When interstitial C at the Σ7 (321)[-111] symmetric tilt grain boundary in CsCl-type NiAl (1.09 solute atoms per nm²) is calculated with r2SCAN meta-GGA, the closest C-Ni approach is 1.96 Å, the closest C-Al approach is 2.15 Å, the Q_Bader of solute C is -2.12 e and the normal expansion relative to the clean grain boundary is 0.03 Å.
When the MnP-type NiSi (110) twin boundary with C in place of Si (2.94 solute atoms per nm²) is calculated with r2SCAN meta-GGA, the closest C-Ni approach is 1.85 Å, the closest C-Si approach is 1.93 Å, the Q_Bader of solute C is -1.44 e and the normal expansion relative to the clean grain boundary is -0.06 Å.
When Cᵢ migration in trinickel aluminide (space group Pm3̄m) (at the highest saddle for diffusion in three dimensions, C next to 4 Ni and 2 Al) is calculated with r2SCAN meta-GGA (remark: run without spin, though r2SCAN would give the crystal moments), the d_min(C-Ni) is 1.72 Å, the d_min(C-Al) is 2.15 Å, the shortest distance from C to any Ni site of the undistorted host lattice is 1.28 Å and the carbon hopping distance is 2.49 Å.